First-principles data

At the r2SCAN+rVV10 level, half-Heusler ScNiBi shows an electron density-of-states effective mass of 2.57 m0, a density of states effective mass of holes m<sub>dh</sub> of 1.20 m0, a smallest splitting between the lowest and next conduction bands near the conduction band minimum of 1.48 eV, an effective electron mass m<sub>n</sub>* in the direction of lowest mass of 0.73 m0, an effective electron mass m<sub>n</sub>* in the direction of largest mass of 0.73 m0 and a splitting between the spin-up and spin-down conduction band minima of 0.00 eV.

At the r2SCAN level, Ca<sub>2</sub>Ge<sub>3</sub>O<sub>8</sub> (space group C2/m, no. 12) shows an electron density-of-states effective mass of 0.40 m0, a density of states effective mass of holes m<sub>dh</sub> of 9.54 m0, a smallest splitting between the lowest and next conduction bands near the conduction band minimum of 2.88 eV, an effective electron mass m<sub>n</sub>* in the direction of lowest mass of 0.32 m0, an effective electron mass m<sub>n</sub>* in the direction of largest mass of 0.50 m0 and a splitting between the spin-up and spin-down conduction band minima of 0.00 eV.

At the r2SCAN level, Rb<sub>2</sub>SiS<sub>3</sub> (space group C2/m, no. 12) shows an electron density-of-states effective mass of 1.15 m0, a density of states effective mass of holes m<sub>dh</sub> of 5.46 m0, a smallest splitting between the lowest and next conduction bands near the conduction band minimum of 0.78 eV, an effective electron mass m<sub>n</sub>* in the direction of lowest mass of 0.69 m0, an effective electron mass m<sub>n</sub>* in the direction of largest mass of 2.79 m0 and a splitting between the spin-up and spin-down conduction band minima of 0.00 eV.

At the r2SCAN+rVV10 level, olivine-type Cd2GeO4 (space group Pnma) shows an electron density-of-states effective mass of 0.26 m0, a density of states effective mass of holes m<sub>dh</sub> of 4.17 m0, a smallest splitting between the lowest and next conduction bands near the conduction band minimum of 1.82 eV, an effective electron mass m<sub>n</sub>* in the direction of lowest mass of 0.25 m0, an effective electron mass m<sub>n</sub>* in the direction of largest mass of 0.28 m0 and a splitting between the spin-up and spin-down conduction band minima of 0.00 eV. Experiment gives Cd2GeO4 (amorphous) an electron mass of 0.33 m_e.

At the r2SCAN level, ilmenite-type lithium metaarsenate shows an electron density-of-states effective mass of 0.56 m0, a density of states effective mass of holes m<sub>dh</sub> of 14.58 m0, a smallest splitting between the lowest and next conduction bands near the conduction band minimum of 1.83 eV, an effective electron mass m<sub>n</sub>* in the direction of lowest mass of 0.50 m0, an effective electron mass m<sub>n</sub>* in the direction of largest mass of 0.77 m0 and a splitting between the spin-up and spin-down conduction band minima of 0.00 eV.

At the r2SCAN level, andalusite-type Al<sub>2</sub>GeO<sub>5</sub> shows an electron density-of-states effective mass of 0.42 m0, a density of states effective mass of holes m<sub>dh</sub> of 3.82 m0, a smallest splitting between the lowest and next conduction bands near the conduction band minimum of 2.02 eV, an effective electron mass m<sub>n</sub>* in the direction of lowest mass of 0.42 m0, an effective electron mass m<sub>n</sub>* in the direction of largest mass of 0.44 m0 and a splitting between the spin-up and spin-down conduction band minima of 0.00 eV.

At the r2SCAN+rVV10 level, In<sub>4</sub>SeS<sub>5</sub> (space group Pmmn, no. 59) shows an electron density-of-states effective mass of 0.14 m0, a density of states effective mass of holes m<sub>dh</sub> of 2.04 m0, a smallest splitting between the lowest and next conduction bands near the conduction band minimum of 1.26 eV, an effective electron mass m<sub>n</sub>* in the direction of lowest mass of 0.14 m0, an effective electron mass m<sub>n</sub>* in the direction of largest mass of 0.16 m0 and a splitting between the spin-up and spin-down conduction band minima of 0.00 eV.

According to r2SCAN, Ra<sub>2</sub>Y<sub>2</sub>O<sub>5</sub> (space group Pbam, no. 55) has an electron density-of-states effective mass of 0.46 m0, a density of states effective mass of holes m<sub>dh</sub> of 6.69 m0, a smallest splitting between the lowest and next conduction bands near the conduction band minimum of 0.70 eV, an effective electron mass m<sub>n</sub>* in the direction of lowest mass of 0.43 m0, an effective electron mass m<sub>n</sub>* in the direction of largest mass of 0.55 m0 and a splitting between the spin-up and spin-down conduction band minima of 0.00 eV.

At the r2SCAN level, MgCdTe2 (space group P-4m2) shows an electron density-of-states effective mass of 0.16 m0, a density of states effective mass of holes m<sub>dh</sub> of 1.92 m0, a smallest splitting between the lowest and next conduction bands near the conduction band minimum of 1.06 eV, an effective electron mass m<sub>n</sub>* in the direction of lowest mass of 0.16 m0, an effective electron mass m<sub>n</sub>* in the direction of largest mass of 0.18 m0 and a splitting between the spin-up and spin-down conduction band minima of 0.00 eV.

According to r2SCAN+rVV10, Ca<sub>2</sub>HfO<sub>4</sub> (space group Pbam, no. 55) has an electron density-of-states effective mass of 0.74 m0, a density of states effective mass of holes m<sub>dh</sub> of 3.42 m0, a smallest splitting between the lowest and next conduction bands near the conduction band minimum of 0.34 eV, an effective electron mass m<sub>n</sub>* in the direction of lowest mass of 0.46 m0, an effective electron mass m<sub>n</sub>* in the direction of largest mass of 1.19 m0 and a splitting between the spin-up and spin-down conduction band minima of 0.00 eV.

At the r2SCAN+U+rVV10, without spin-orbit coupling, at 300 K level, InCrO3 (space group Pnma) shows an electron density-of-states effective mass of 0.35 m0 and a density of states effective mass of holes m<sub>dh</sub> of 3.95 m0.

At the r2SCAN+rVV10 level, Cs<sub>2</sub>Zn<sub>3</sub>SnP<sub>4</sub> (space group Ibam, no. 72) shows an electron density-of-states effective mass of 0.47 m0, a density of states effective mass of holes m<sub>dh</sub> of 1.09 m0, a smallest splitting between the lowest and next conduction bands near the conduction band minimum of 1.03 eV, an effective electron mass m<sub>n</sub>* in the direction of lowest mass of 0.18 m0, an effective electron mass m<sub>n</sub>* in the direction of largest mass of 4.33 m0 and a splitting between the spin-up and spin-down conduction band minima of 0.00 eV.

According to a calculation of effective masses (r2SCAN on HSE06's structure, without spin-orbit coupling), Mg<sub>2</sub>HgS<sub>3</sub> (space group Cmc2<sub>1</sub>, no. 36) has an electron density-of-states effective mass of 0.28 m0, a density of states effective mass of holes m<sub>dh</sub> of 2.63 m0, an average hole effective mass of 1.92 m0, a smallest splitting between the lowest and next conduction bands near the conduction band minimum of 1.00 eV, an effective electron mass m<sub>n</sub>* in the direction of lowest mass of 0.28 m0 and an effective electron mass m<sub>n</sub>* in the direction of largest mass of 0.31 m0.

According to r2SCAN, CsTlO<sub>2</sub> (space group R-3m, no. 166) has an electron density-of-states effective mass of 0.34 m0, a density of states effective mass of holes m<sub>dh</sub> of 14.05 m0, a r²SCAN mean hole effective mass m<sub>h</sub>* of 1.87 m0, a smallest splitting between the lowest and next conduction bands near the conduction band minimum of 3.55 eV, an effective electron mass m<sub>n</sub>* in the direction of lowest mass of 0.34 m0 and an effective electron mass m<sub>n</sub>* in the direction of largest mass of 0.36 m0.

At the r2SCAN+rVV10 level, CaLaMgTaO6 (space group Pc) shows an electron density-of-states effective mass of 2.38 m0, a density of states effective mass of holes m<sub>dh</sub> of 12.95 m0, a smallest splitting between the lowest and next conduction bands near the conduction band minimum of 0.15 eV, an effective electron mass m<sub>n</sub>* in the direction of lowest mass of 1.88 m0, an effective electron mass m<sub>n</sub>* in the direction of largest mass of 4.99 m0 and a splitting between the spin-up and spin-down conduction band minima of 0.00 eV.

According to r2SCAN, ZrSnTe<sub>4</sub> (space group Cmc2<sub>1</sub>, no. 36) has an electron density-of-states effective mass of 0.76 m0, a density of states effective mass of holes m<sub>dh</sub> of 0.66 m0, a r²SCAN mean hole effective mass m<sub>h</sub>* of 0.43 m0, a smallest splitting between the lowest and next conduction bands near the conduction band minimum of 0.00 eV, an effective electron mass m<sub>n</sub>* in the direction of lowest mass of 0.32 m0 and an effective electron mass m<sub>n</sub>* in the direction of largest mass of 0.52 m0.